First-principles data

- isolated slab with 8 metal-atom layers built from bulk ferroelectric Pca21 ZrO2 in the (101) orientation, biaxially strained by +1.5%, positive and negative faces capped with OH⁻ and H⁺ respectively, 1 of each per 38 Å² cell, polar axis [001]: r²SCAN+rVV10 (remark: not checked against measurements) interlayer separation Δz between cation planes 7 and 8 (plane 1 at the positive polar surface) 1.597 Å